Calculated properties

crystal & space group & functional & bulk elastic modulus [GPa] \\
\hline
orthorhombic FeGaSn & Fddd & r2SCAN & 71 \\